| Crystal | Symmetry | Method | Static dielectric constant |
|---|---|---|---|
| SiIBr | Pnma | r2SCAN+D4 | 4.9 |
| ScNiAs | F-43m | r2SCAN+rVV10 | 19.4 |
| KNa₂CuO₂ | I4mm | r²SCAN | 8.2 |
| PtGeSe | Pca2₁ | r²SCAN | 24.4 |
| CuAs₂Cl | R3m | r²SCAN | 9.4 |
| CeZr2O6 | Pca21 | r²SCAN | 30.1 |
| Ca3In2N4 | Pnnm | r²SCAN | 37.1 |
| SbTeBr | Pnma | r2SCAN+rVV10 | 47.8 |